First-principles data

| compound | case | theory | remark | result |
|---|---|---|---|---|
| a-In–Ga–Zn–O with cation ratio In:Ga:Zn = 2:1:1 | Zn atom (with a share of the trapped electrons; neighbours O at 1.94 and 2.07 Å; H at 1.77 Å; nearest metal In at 2.56 Å; 1.47 Å from the defect) at an O vacancy holding one H (charge -1; as H on metal; the missing O was bonded to 2 In and 2 Zn; nearest metals Zn at 1.5 Å, Zn at 2.1 Å, In at 2.5 Å, In at 2.5 Å and In at 2.9 Å) | HSE06 on r2SCAN geometries | such values missed their lab check; a learned potential made the glass; it may ionize in a larger cell; metals trap two of the electrons, and in HSE06 such forms are almost never as stable as charge +1; includes a lasting rearrangement of the glass | C_Q(⁶⁷Zn) -22.3 MHz; η (EFG) 0.31 |
| amorphous InGaZnO4 with a low mass density of 4.75 g cm⁻³ | Zn atom (bonded to 4 O; 3.13 Å from the defect) at an O vacancy (charge 0; the missing O was bonded to 3 In; nearest metals In at 1.7 Å, In at 1.9 Å, In at 2.0 Å, Zn at 3.1 Å and Zn at 3.4 Å) | HSE06 on r2SCAN geometries | such values missed their lab check; a learned potential made the glass | C_Q(⁶⁷Zn) 28.6 MHz |
| a-In–Ga–Zn–O with cation ratio In:Ga:Zn = 2:3:1 | Zn atom (bonded to 5 O; to 4 O without the defect; 3.56 Å from the defect) at interstitial H (charge -1; as a hydroxyl; nearest metals Ga at 2.4 Å, In at 2.6 Å, Ga at 2.6 Å, In at 3.0 Å and Zn at 3.1 Å) | r2SCAN meta-GGA | such values missed their lab check; a learned potential made the glass; metals trap two of the electrons, and in HSE06 such forms are almost never as stable as charge +1 | C_Q(⁶⁷Zn) 14.5 MHz; η (EFG) 0.39 |
| a-In–Ga–Zn–O with cation ratio In:Ga:Zn = 1:1:4 | Zn atom (bonded to 4 O; 3.69 Å from the defect) at interstitial H (charge +1; as a hydroxyl; nearest metals Zn at 2.3 Å, Zn at 2.4 Å, Zn at 2.4 Å, Zn at 2.6 Å and Zn at 2.7 Å) | HSE06 on r2SCAN geometries | such values missed their lab check; a learned potential made the glass; includes a lasting rearrangement of the glass | C_Q(⁶⁷Zn) -33.6 MHz |